Computed values

| Crystal | Space group | Functional | Mean Bader charge (Tl) [e] | Mean Bader charge (Te) [e] | Mean Bader charge (O) [e] |
|---|---|---|---|---|---|
| α-Tl2TeO3 | Pban | r2SCAN+rVV10 | 0.72 | 2.25 | -1.23 |